DFT results

According to DFT-r2SCAN, lanthanum disilicide (LaSi2) (space group No. 213) (remark: without LO-TO splitting) has a highest zone-center phonon of 410 cm-1. According to revPBE, yttrium niobate (YNbO4) (space group No. 115) (at a pressure of 3 GPa) (remark: doubtful: the k-points may have missed a band edge, or a crossing of bands) has a hole mass (harmonic mean over directions) of 1.585 m_e. According to DFT-PBEsol, Ga3PAs2 (space group No. 186) (-0.8% equibiaxial strain in (10-10)) has a volume of 21.5 Å³/atom. According to PBE+U, Na4Ag2Mn3O6 (space group C2/c) has a lattice constant a of 12.88 Å, a lattice constant b of 12.42 Å, a lattice constant c of 5.989 Å and a β of the conventional cell of 111.2 °. At the DFT (LDA) level, Zn6STe5 (space group No. 115) shows a hole mass (harmonic mean over directions) of 0.189 m_e. At the DFT-PBE level, ScGe2TaO6 (space group No. 225) (remark: doubtful) shows a hole mass (harmonic mean over directions) of 1.622 m_e. At the DFT-PBEsol level, B1 niobium carbide (remark: without LO-TO splitting) shows a highest zone-center phonon of 542 cm-1. Experiment gives it a zone-centre TO phonon of 17 THz (zone-centre optical mode, TO and LO not distinguished). According to rev-vdW-DF2, InNaF4 (space group No. 166) has a formation energy of -2.63 eV/atom. At the PET-OMAD-S (machine-learned potential) level, Hg4SSe2Te (space group No. 38) (remark: without LO-TO splitting) shows a highest zone-center phonon of 232 cm-1. According to r2SCAN+rVV10, SnLi2N2 (space group No. 164) (+2.25% shear deformation between [0001] and [1-100]) has a calculated smallest direct gap of 2.795 eV. At the GFN1-xTB (tight binding) level, a sheet of Mo2WTaSe8 shows a density of states within about 0.2 eV of the Fermi level of 0.443 states/eV per atom. According to rev-vdW-DF2, Zr2NP (space group R-3m) has a density of states within about 0.2 eV of the Fermi level of 0.277 states/eV per atom and a mean Fermi velocity of 3.925 10⁵ m/s. According to DFT-PBE, Sn2Na2O3 (space group No. 166) has a calculated smallest direct gap of 1.546 eV. At the rev-vdW-DF2 level, GeBiSbTe4 (space group No. 160) (+1% equibiaxial strain in (0001)) shows a lattice constant a of 4.358 Å, a lattice constant c of 41.11 Å, a density of 6.734 g/cm³, a mean distance to the nearest neighbour of 3.021 Å, a shortest distance from Sb to its first shell of neighbours of 3.042 Å and a longest distance from Sb to its first shell of neighbours of 3.172 Å. According to revPBE, SnSi7C8 (space group No. 156) has a hole mass (harmonic mean over directions) of 0.602 m_e. At the WC level, Cu2Ba3As4 (space group No. 12) (remark: doubtful: it includes the strain energy of another functional's geometry) shows a formation energy of -0.73 eV/atom.